Calculated properties

Calculations on Ca2Cu3O4Br2 (I4/mmm) with r2SCAN yield an on-site magnetic moment m_O of 0.08 μB.